1. amorphous HfO₂ with 6.7 OH/nm², tris(cyclopentadienyl)lanthanum adsorbed on a full inhibitor layer of (dimethylamino)trimethylsilane (bound by SiMe3(NMe2) + H* → SiC3H9* + C2H7N; 2.5 per nm²), 1.19 nm² of surface per supercell: transition-state theory on ωB97M-V//r2SCAN+rVV10 (remark: not checked against measurements; one patch of a glass that a learned potential made; with estimated vibrations) activation energy for molecular desorption from the Arrhenius equation at 250 °C 1.19 eV, log10 k_des (k_des in s⁻¹) for desorption of the intact molecule at 150 °C 3.4, log10 k_des (k_des in s⁻¹) for desorption of the intact molecule at 250 °C 6.1, log10 k_des (k_des in s⁻¹) for desorption of the intact molecule at 350 °C 7.9